First-principles data

[r²SCAN+D3(BJ)] ordered Hf₀.₅Ti₀.₅NbO₄ (space group Pm, #6), neutral oxygen-site vacancy (V_O) (site 1 of 8), 24-atom simulation cell, with respect to the elemental phases: E_f = 5.72 eV
[r²SCAN+D3(BJ)-ATM] NbTi₃Zr₂N₆ (space group P3m1, #156), neutral niobium on the titanium site (Nb_Ti) (site 3 of 3), 48-atom simulation cell, with respect to the elemental phases: E_f = 1.40 eV
[r2SCAN] ZnPd₆Zr (space group P4/mmm, #123), neutral zinc on the palladium site (Zn_Pd) (site 2 of 2), 32-atom simulation cell, with respect to the elemental phases: E_f = -0.50 eV
[PET-OMat-S (machine-learned potential)] Sc2GaAl2N5 (space group Imm2), neutral N interstitial, 50-atom cell, from the pure elements (remark: doubtful): E_f = 1.99 eV
[r2SCAN] Al₄Cu (space group I4/mmm, #139), neutral hydrogen in an interstitial position (Hᵢ), in the aluminum-rich limit, using a cell of 25 atoms: E_f = 0.76 eV
[HSE06] LaKGeS₄ (space group P2₁, #4), neutral germanium on the sulfur site (Ge_S) (site 4 of 4), 28-atom simulation cell, with respect to the elemental phases: E_f = 3.93 eV
[PBEsol] PtCoMo₆ (space group P4/mmm, #123), neutral carbon in an interstitial position (Cᵢ), 32-atom simulation cell, with respect to the elemental phases: E_f = -0.69 eV
[PBEsol] Ni₄Sc₃P₄ (space group C2/m, #12), neutral nickel on the scandium site (Ni_Sc) (6-fold site), 33-atom simulation cell, with respect to the elemental phases: E_f = 3.64 eV
[r2SCAN] BaSr2InO (space group P4/mmm), neutral Sr vacancy, 30-atom cell, from the pure elements: E_f = 1.32 eV
[r2SCAN] B₂PAs (space group Cm, #8), neutral arsenic-site vacancy (V_As), +1.2% biaxial strain in the (101̄0) plane (cubic {211}), 36-atom supercell, referenced to the pure elements (remark: doubtful: it includes the strain energy of another functional's geometry): E_f = 5.31 eV
[r2SCAN] AlGa₂N₃ (space group P4̄m2, #115), neutral gallium-site vacancy (V_Ga) (site 2 of 3), 48-atom simulation cell, with respect to the elemental phases: E_f = 7.80 eV
[optB86b-vdW] HgRbCsF₆ (space group P3m1, #156), neutral hydrogen in an interstitial position (Hᵢ), 27-atom simulation cell, with respect to the elemental phases (remark: doubtful: it includes the strain energy of another functional's geometry): E_f = -2.86 eV